1. PdCo2La6 (No. 162), (11-20) slab, 10.4 Å thick: hybrid DFT (HSE06) (remark: doubtful: it includes the strain energy of another functional's geometry) γ_surf 0.8 J/m²
2. Ag4Au (No. 166), (10-11) slab, 4.9 Å thick: DFT (PBEsol) γ_surf 1.1 J/m²
3. PtHfSr (No. 129), (100) slab, 4.7 Å thick: DFT (PBEsol) γ_surf 1.0 J/m²
4. Zn2Ir3 (No. 166), (10-11) slab, 4.7 Å thick: optB88-vdW (remark: doubtful: it includes the strain energy of another functional's geometry) γ_surf 2.2 J/m²